First-principles data

Q: What does LDA give for a (010) slab of ordered Sc0.5Al0.5N (#59) (8.7 Å thick film)?
A: The theoretical E_gap is 1.0 eV.

Q: What does PBE0@PBE give for a (11-20) slab of Al2GaAs3 (#156) (8.0 Å thick film)?
A: The theoretical E_gap is 2.4 eV.